Computed values

Calculations on Ca₂AuGa(010) surface [Amm2, No. 38] (film thickness 6.1 Å) with r²SCAN+SOC yield a theoretical bandgap of 0.0 eV.

Calculations on Co₇Pt₆(101̄1) surface [R3̄m, No. 166] (film thickness 4.0 Å) with PBEsol+DMFT yield a theoretical bandgap of 0.0 eV.

With optB88-vdW, we obtain for Ti₅Cu(100) surface [Cmmm, No. 65] (film thickness 6.0 Å) a theoretical bandgap of 0.0 eV.

Calculations on EuRu₂As₂ [I4/mmm, No. 139] with r²SCAN yield a theoretical bandgap of 0.0 eV.

With GGA-PBEsol, we obtain for Fe₃Pd₂Ni₂ [P1̄, No. 2] a theoretical bandgap of 0.0 eV.

With r²SCAN+SOC, we obtain for Ta₂VW₃(110) surface [P4/mmm, No. 123] (film thickness 8.9 Å) a theoretical bandgap of 0.0 eV.

Calculations on HfPtPd2 [Cmcm] with r²SCAN+SOC yield a theoretical bandgap of 0.0 eV.

Calculations on Cu3Au-type Pt₃Sn(311) surface (film thickness 7.2 Å) with HSE yield a theoretical bandgap of 0.0 eV.

With GGA-PBEsol, we obtain for HfNbTi₂O₈(010) surface [Cmmm, No. 65] (film thickness 10.0 Å) a theoretical bandgap of 0.0 eV.

Calculations on the (110) surface of Pd5Sn2 [Ibam] (11.5 Å film) with HISS yield a theoretical bandgap of 0.0 eV.

With DFT-LDA, we obtain for HfPt2Se4TeS [P1] a theoretical bandgap of 0.3 eV.

With HSE06+D3, we obtain for HfZrTiSe₆ [Cm, No. 8] a theoretical bandgap of 0.6 eV.